First-principles data

r2SCAN+rVV10 run on VN(001)/P4mm-PbTiO₃(001)/VN(001) capacitor under short-circuit boundary conditions, thickness 16 cation planes, terminations TiO₂ (bottom) and PbO (top), VN (rock salt) strained to fit the film, ideal abrupt interfaces, single domain (remark: not checked against measurements; the electrode is strained by up to 5.3%; sensitive to spin; carriers spilled into the film in r2SCAN+rVV10, so barriers and fields reflect a pinned band edge, not the interface; electrons in the film probably pin an interface's barrier; sensitive to the k-mesh) finished: difference between the polarities in the two interfaces' mean electron barrier (polarized up minus down) = 0.16 eV
RPBE on rescaled rev-vdW-DF2 geometries run on inward diffusion of Cl at the Si-terminated TaSi2(10-12) surface, 1.0 Cl atoms/nm², from its most stable site on the surface to that up to 2.15 Å deep (remark: not checked against measurements; a host atom moved far off its site; the saddle leads to a state with a displaced host atom) finished: overall barrier (without zero-point energy) = 6.85 eV
HSE run on vacant Al site near the interface of Si₃N₄ on both polar faces of Al₀.₂₅Ga₀.₇₅N, Al₀.₂₅Ga₀.₇₅N side of interface 1 (metal face (0001), against Si₃N₄), 5.8 Å deep, coordinated by 4 N (remark: one site in one model; the defect moves or rebonds away from this site) finished: net spin moment (charge state +1) = 0.00 μB, shortest distance across the vacancy, N-N (charge state +1) = 1.28 Å
r²SCAN run on 2H-AlN, Sc-on-Al substitution neighboring a Sc-on-Al substitution, minimum-energy configuration at every charge state (remark: not checked against measurements) finished: lowest principal value of the elastic dipole (positive if it expands the crystal) (charge 0) = 12.0 eV, middle principal value of the elastic dipole (positive if it expands the crystal) (charge 0) = 21.7 eV, highest principal value of the elastic dipole (positive if it expands the crystal) (charge 0) = 22.1 eV
GGA-PBEsol run on hydroxyl-terminated monoclinic HfO₂(1̄11) with 2.3 terminal and 2.3 bridged OH per nm², band of the bend of OH bonded to two Hf (the highest in wavenumber of 3 such; one mode per cell) at the reacting site after the step O-H* + HfCl4 → O-HfCl3* + HCl, cell area 1.3 nm² (remark: not checked against measurements; the product may have lower forms) finished: infrared intensity (per cell, field normal to the surface) = 0.4 km/mol
HSE run on BN (F4̄3m), B self-interstitial, overall spin moment 0 μB when the defect charge is +1, 1 μB when it is 0, metastable arrangement when it is 0 finished: transition level above valence band (+1/0) = 4.46 eV, transition level below conduction band (+1/0) = 1.33 eV
r²SCAN run on a-Ga-Zn-O (cation ratio Ga:Zn = 1:2), O atom (bonded to 1 Ga and 2 Zn; 2.52 Å from the defect) at an O vacancy (charge 0; the missing O was bonded to 4 Zn; nearest metals Zn at 1.7 Å, Zn at 1.8 Å, Zn at 2.0 Å, Zn at 3.1 Å and Zn at 3.3 Å) (remark: not checked against measurements; a learned potential made the glass; with the core hole its sign may differ) finished: initial-state O 1s binding-energy shift (relative to its element's mean in the defect-free film) = -0.44 eV, initial-state O 1s binding-energy shift (relative to the same atom without the defect) = -0.21 eV
ωB97M-V/SMD//B3LYP-D4 run on aqueous oxidation of the Si-H bond of Si-H at a corner of a ten-atom cage cut from silicon and capped with H, as on a (111) face (a cluster model of silicon) by ClO⁻, etchant conc. 1 M, 3 added explicit waters, alternate to the lowest path located, single-step oxidation mechanism (remark: this method missed its lab check; only the oxidant's O transfer was searched, and its Cl transfer may be much faster) finished: Gibbs energy barrier at 25 °C (largest rise from the reactants or any minimum reached first) = 101.4 kJ/mol
HSE06 on r2SCAN+rVV10 geometries run on Ga/La co-doped zinc-blende AlN (4.17% Ga and 4.17% La, as fractions of cation sites), σ = 0, single SQS configuration, Al₄₄Ga₂La₂N₄₈ (remark: not checked against measurements) finished: energy relative to the wurtzite phase = 49.0 meV per formula unit
harmonic transition-state theory on RPBE//rev-vdW-DF2 run on fragmentation Ta(CH₂)(CH₃)(a) → Ta(CH₃)(a) + CH₂(a) on (101̄1)-oriented ε-TaN with nitrogen termination finished: log10 of the forward rate constant in s⁻¹ (200 °C) = 9.5, log10 of the forward rate constant in s⁻¹ (300 °C) = 10.4, log10 of the forward rate constant in s⁻¹ (400 °C) = 10.9, log10 of the backward rate constant in s⁻¹ (300 °C, per site at unit coverages) = 8.2
r2SCAN+rVV10 run on F–Si(100)(2×1) with one Si–F bond per dimer atom, surface Si atom (bonded to 3 Si, and to N of the adsorbate; 1.4 Å below the adsorbate-free surface's top heavy atom; one of 2 alike) beside reacted Zr(NMe2)4 (split into C4H12F2N2Zr (with F2 from the slab, with no bond to the surface) and 2 × C2H6N (on Si)), θ = 0.85 nm⁻² (remark: other products may be lower) finished: shortest bond length Si-Si = 2.37 Å, longest bond length Si-Si = 2.44 Å, bond length Si-N (to the adsorbate) = 1.78 Å
r²SCAN run on a-In-Ga-O (cation ratio In:Ga = 1:5), Ga atom (bonded to 4 O; 3.92 Å from the defect) at an O vacancy (charge +2; the missing O was bonded to 3 Ga; nearest metals Ga at 1.8 Å, Ga at 2.0 Å, Ga at 2.3 Å, Ga at 2.5 Å and Ga at 3.2 Å) (remark: such values missed their lab check; a learned potential made the glass; includes a lasting rearrangement of the glass) finished: quadrupole coupling C_Q of ⁷¹Ga = -18.8 MHz, field-gradient asymmetry η = 0.65
r2SCAN+rVV10 run on polar orthorhombic ZrO₂ (space group Pca2_1) with 3.12% of the cations replaced by V and 1.56% of the anions replaced by N, fully relaxed, one Zr₃₁VO₆₃N SQS, lowest unconstrained polarization switching pathway found for 32 f.u. (remark: not checked against measurements) finished: switching barrier = 29.6 meV per formula unit
B3LYP-D4/C-PCM run on first transition state in the aqueous cleavage of the Si-H bond of SiH3-H by OH⁻ with N(CH3)4⁺, 3 further explicit waters, etchant at 1 mol/L, its parts already together, associative path; at this point: Si-O forms finished: Si-H distance (bond to the leaving group) = 1.481 Å, magnitude of the imaginary frequency = 76 cm-1, Si-O distance (forming bond) = 2.527 Å, angle between the forming bond and the bond to the leaving group = 78 degrees
HSE06 ΔSCF on r2SCAN+rVV10 geometries run on β-phase Si₃N₄(0001) with F and NH densities of 6.0 and 6.0 per nm², surface Si atom (bonded to 3 N, and to C of the adsorbate; 1.2 Å below the adsorbate-free surface's top heavy atom) beside reacted HfCp2Me2 (split into C11H13FHf (with F from the slab, with no bond to the surface) and CH3 (on Si)), θ = 0.67 nm⁻² (remark: its lab check passed, but had no case like this; other products may be lower) finished: core-level Si 2p3/2 binding energy (from the vacuum level of the adsorbate-free surface, calibrated to one measured line) = 106.52 eV, core-level Si 2p3/2 binding-energy shift (relative to the substrate's own line) = -0.34 eV
harmonic transition-state theory on optB88-vdW//rev-vdW-DF2 run on decomposition of surface-bound IrH(PF₃)₄ to surface-bound Ir(PF₃)₄ and H on Ir(111) with 3.7 coadsorbed N atoms per nm², surface cell area 1.61 nm² (remark: the same calculation in rev-vdW-DF2 missed its lab check on clean surfaces' barriers; the barrier may be too low, as DFT didn't follow the whole path; any barrier to entering the layer is left out) finished: log10 of the reaction probability per collision from the gas (300 °C, if the layer doesn't block it) = -2.1
r2SCAN+rVV10 run on clean (110) face of GaAs, reaction PH3(g) → PH2* + H* (dissociative adsorption; PH2 goes to the Ga atom and H to the Sb atom) at two bonded surface atoms (bare Ga and bare Sb), 1.35 nm² surface cell (remark: not checked against measurements) finished: adsorption energy before reaction (negative if bound) = -0.81 eV, reaction energy (from the separated reactants to the product) = 0.08 eV
DD-PBE0 run on interstitial F in a non-crystalline In-Ga-Zn mixed oxide (In:Ga:Zn = 3:2:1 by moles of metal), site where it relaxes to a fluoride ion in charge state -1, F coordinated to two In atoms at 2.16 and 2.26 Å, EF at the CBM, relative to ½F₂ (remark: a learned potential made the glass; not checked against measurements; one site in one model) finished: formation energy (charge -1) = -3.58 eV
RPBE-D3//r2SCAN+rVV10 run on SiMe3Cl adsorbed on bare diamond(100), with symmetric dimers (2×1), 0.99 intact molecules per nm² (remark: the same calculation in r2SCAN+rVV10 missed its lab check; at best metastable, as a reacted form is lower in r2SCAN+rVV10) finished: adsorption energy (negative if bound) = -0.32 eV
r2SCAN molecular dynamics run on MgO(100) with 2 Cl substituted for each O at 5.7 per nm², from the bare surface, recoil ejection of MgCl from the surface, kick along the outward normal to the group MgCl as a whole with ligands that it shared with its neighbours, which has 5 Mg-Cl and 1 Cl-Mg bonds to the surface and whose Mg lies 1.42 Å below the highest atom, 1.41 nm² cell at 0 K, one trajectory after a recoil of 7.92 eV, the departing fragment being the kicked atoms with any ligands that hung on them, less any that have broken away finished: rise of the departing fragment (at 88.63 fs) = 3.53 Å, rise of the departing fragment (at 113.99 fs) = 4.05 Å, rise of the departing fragment (at 140.81 fs) = 4.51 Å, rise of the departing fragment (at 170.06 fs) = 5.01 Å, rise of the departing fragment (at 208.69 fs) = 5.54 Å, rise of the departing fragment (at 258.55 fs) = 6.03 Å
r2SCAN ΔSCF run on a-Ga-Zn-O (cation ratio Ga:Zn = 2:1), Ga atom (neighbours O at 1.83, 1.84 and 1.87 Å; H at 1.59 Å; nearest metal Ga at 2.90 Å; 1.59 Å from the defect) at an O vacancy holding one H (charge +1; as H on metal; the missing O was bonded to 2 Ga and 1 Zn; nearest metals Ga at 1.7 Å, Zn at 2.0 Å, Ga at 2.5 Å, Zn at 2.9 Å and Ga at 3.1 Å) (remark: not checked against measurements; a learned potential made the glass; includes a lasting rearrangement of the glass; without the cell's charged background, about 0.2 eV higher per unit of positive charge) finished: core-level Ga 2p binding-energy shift (relative to its element's mean in the defect-free film) = -0.17 eV
r2SCAN-D4/SMD//B3LYP-D4 run on oxidation of the Ge-Ge bond of cluster-model SiGe, Ge(SiH₃)₂(OH)-GeH₃, by peracetic acid (PAA) in water, 3 extra explicit waters, c(etchant) = 1 mol/L, oxidation in one step (remark: this method missed its lab check) finished: Gibbs energy of the transition state relative to the separated reactants (2 Ge-O bonds form, Ge-Ge breaks, O-O breaks and H transfer, 25 °C) = 83.0 kJ/mol
DFT-LDA run on ZrO₂ (polar orthorhombic, No. 29) doped with Ge and Ce on 3.12% and 3.12% of the cation sites respectively, unstressed, a single quasi-random Zr₃₀GeCeO₆₄ supercell, uniform P reversal in which polar and spacer layers trade places (remark: not checked against measurements) finished: switching barrier = 21.0 meV per formula unit, energy of the reversed state relative to the start, with the dopants left in place = 2.0 meV per formula unit, spontaneous polarization (half the charge switched along c) = 50.8 μC/cm²
r²SCAN run on diamond-cubic Ge, Fe substitutional, minimum-energy configuration at every charge state finished: lowest principal value of the elastic dipole (positive if it expands the crystal) (charge -2, Fermi level at the valence band top) = 0.2 eV, middle principal value of the elastic dipole (positive if it expands the crystal) (charge -2, Fermi level at the valence band top) = 0.2 eV, highest principal value of the elastic dipole (positive if it expands the crystal) (charge -2, Fermi level at the valence band top) = 1.9 eV
LAK on r2SCAN geometries run on non-crystalline In–Ga–Zn oxide with [In]:[Ga]:[Zn] = 3:1:1, Zn atom (bonded to 4 O; 3.06 Å from the defect) at an O vacancy (charge +2; the missing O was bonded to 2 In and 2 Zn; nearest metals Zn at 2.1 Å, In at 2.2 Å, In at 2.4 Å, Zn at 3.1 Å and In at 3.8 Å) (remark: such values missed their lab check; a learned potential made the glass) finished: quadrupole coupling C_Q of ⁶⁷Zn = -18.9 MHz
DD-r2SCAN run on rutile SnO2 (P42/mnm), vacancy of O, net spin 1 μB at charge +1 and 0 μB at charge 0 finished: mass-weighted displacement ΔQ between the charge states (+1/0) = 3.43 amu^½ Å, largest displacement of an atom between the charge states (+1/0) = 0.16 Å
RPBE//r2SCAN+rVV10 run on hydroxylated monoclinic ZrO2(-111), with 4.5 bridging OH per nm², reaction O-H* + AlMe2(OiPr) → O-AlMe(OiPr)* + CH4 (first ligand exchange), 1.33 nm² cell (remark: not checked against measurements; includes a rearrangement of the surface) finished: adsorption energy before reaction (negative if bound) = -0.97 eV
r²SCAN run on molybdenum carbide (Mo₂C) (Pbcn), one F atom captured by the Mo monovacancy, F adjacent to 3 Mo and 1 C, including the cost of creating the Mo vacancy, relative to gas-phase F₂ and pure molybdenum (remark: not checked against measurements) finished: solution energy (without zero-point energy) = 0.49 eV, solution energy (with zero-point energy) = 0.52 eV
RPBE//r2SCAN+rVV10 run on α-cristobalite SiO₂(101) with a single-silanol surface concentration of 4.9 × 10¹⁴ cm⁻², reaction Ga-O-H* + Zr(NMe2)4 → Ga-O-Zr(NMe2)3* + HNMe2 (next cycle's ligand exchange; following O-H* + GaMe3 → O-GaMe2* + CH4 and then O-GaMe2* + H2O → O-GaMe(OH)* + CH4 and then O-GaMe(OH)* + H2O → O-Ga(OH)2* + CH4; the grafted Ga is bonded to one O and one OH of the surface), 1.63 nm² supercell (remark: r2SCAN+rVV10 missed its lab check on barriers; a lower path may exist; other bonds change too; the starting surface has a lower form) finished: activation barrier (from the adsorbed state) = 0.42 eV, transition-state energy (relative to the separated reactants) = -0.17 eV, reverse barrier (from the adsorbed products) = 1.04 eV, overall barrier (largest rise from any state to a later one, desorption included) = 0.82 eV
r²SCAN run on wurtzite GaN, P-on-N substitution neighboring a Fe-on-Ga substitution, charge 0, C3v symmetry, atom: the defect's P, with 3 Ga and 1 Fe as neighbours finished: single-atom (Einstein) wavenumber (stiffest axis, with all other atoms held) = 419 cm-1, single-atom (Einstein) wavenumber (middle axis, with all other atoms held) = 417 cm-1, single-atom (Einstein) wavenumber (softest axis, with all other atoms held) = 409 cm-1
r²SCAN run on amorphous In-Ga oxide (In:Ga = 1:2), Ga atom (neighbours O at 1.81, 1.88 and 2.11 Å; H at 1.63 Å; nearest metal Ga at 2.63 Å; 1.62 Å from the defect) at an O vacancy holding one H (charge 0; as H on metal; the missing O was bonded to 3 Ga; nearest metals Ga at 1.6 Å, Ga at 1.9 Å, Ga at 2.3 Å, In at 3.3 Å and In at 3.7 Å) (remark: a learned potential made the glass; it may ionize in a larger cell; this form is never the stable one in HSE06) finished: net s spin on the atom (in its PAW sphere) = 0.013 electrons, net p spin on the atom (in its PAW sphere) = 0.036 electrons, net d spin on the atom (in its PAW sphere) = 0.017 electrons
r2SCAN+rVV10 run on GeS₂ glass, reaction Ge-S + NH3 → Ge-NH2 + H-S of one molecule with one Ge-S bond, initial state with the molecule next to one 2.14 Å bond chosen for a low-lying TS, where the attacked Ge has 3 S neighbors and the leaving S has 2 Ge, at 100° to that bond (remark: a learned potential made the glass) finished: Bader charge of the attacked Ge = 1.53 e, Bader charge of the leaving S = -0.73 e, Bader charge of the molecule's N = -1.30 e, Bader charge of the transferred H = 0.48 e